Computed values

| compound | space group | theory | result |
|---|---|---|---|
| TlYGeS4 | P21/m | r²SCAN+rVV10 | average Bader volume per Tl atom 30.0 Å³; average Bader volume per Y atom 14.8 Å³; average Bader volume per Ge atom 11.9 Å³; average Bader volume per S atom 28.8 Å³ |
| KYMo2O8 | Pbcn | r²SCAN | shortest Mo–O bond length 1.72 angstrom; shortest Y–O bond length 2.29 angstrom; shortest K–O bond length 2.71 angstrom |